[HSE06@PBE] ordered ZnS0.75Se0.25 [P3m1, #156], -1% axial strain in the [0001] direction: calculated E_g = 3.00 eV